DFT results

lanthanum tin oxide (La3SnO3) (space group P-1), Se at the O position (site 3 of 3), 1 in 12 by BEEF-vdW (remark: doubtful: it includes the strain energy of another functional's geometry) => substitution energy 3.30 eV
MnGe (space group P6/mmm), (10-10) surface, 15.9 Å film by r²SCAN => surface energy 1.31 J/m2
strontium tin oxide (Sr9Sn3O2) (space group P-3m1) by PBE0-1/3 => computed widest gap near the Fermi level 1.233 eV, computed gap between filled and empty levels 1.233 eV
Sc6As5Te (space group C2/m), W at the Sc position (site 2 of 2), 1 in 18 by r²SCAN => density of states within about 0.4 eV of the Fermi level 0.269 states/eV per atom
vanadium carbide (V4C3) (space group R-3m), (10-11) slab, 12.5 Å film by r²SCAN => density of states within about 0.2 eV of the Fermi level 0.522 states/eV per atom
manganese aluminum cadmium silicide (Mn3Al8CdSi) (space group P1), close pair by MACE-MPA-0 (machine-learned potential) => interaction energy of the pair (negative for attraction) 0.136 eV
IrAu2Zn5 intermetallic (space group C2/m), neutral B interstitial defect, 32-atom cell by r²SCAN => density of states within about 0.4 eV of the Fermi level 0.258 states/eV per atom
FeCo3Ni4 intermetallic (space group R3m), (11-20) slab, 3.7 Å film by PET-OMat-S (machine-learned potential) => surface energy 2.41 J/m2
Li3MgAl4 intermetallic (space group P-4m2), Ag at the Li position (14-fold site), 1 in 12 by rev-vdW-DF2 => density of states within about 0.4 eV of the Fermi level 0.320 states/eV per atom
SrPdAg4 (space group F-43m), neutral Ag vacancy, 24-atom cell, from the pure elements by r²SCAN => formation energy 0.65 eV
tetragonal BaTiO3 (space group P4mm), S substituting for O (next to 1 Ti), 16.7% S by GW (G₀W₀@r²SCAN) (remark: doubtful: the cell's symmetry or starting geometry may have kept it from a lower structure) => computed widest gap near the Fermi level 1.740 eV, computed gap between filled and empty levels 1.740 eV [experiment: undoped BaTiO3 (tetragonal, P4mm): band gap = 3.3 eV]
PbSnSSe (space group Cm), (010) surface, 4.2 Å film by LDA => computed band gap 1.19 eV
InAlSe3 (space group R3m), sheet, 2 layers by r²SCAN+D3(BJ) (remark: doubtful: so small a gap may close between the k-points) => computed band gap 0.06 eV
La3Y2Sc4Ga6 intermetallic (space group F222) by PET-MAD-S 1.6 (machine-learned potential) => volume 25.2 Å³/atom
CeAgCd2 (space group Fm-3m), (110) surface, 5.0 Å film by GGA-PBEsol => surface energy 0.87 J/m2
TaMo3S4Se4 (space group P1) by r²SCAN+D3(BJ) => lattice constant a 3.279 Å, lattice constant b 5.674 Å, lattice constant c 13.06 Å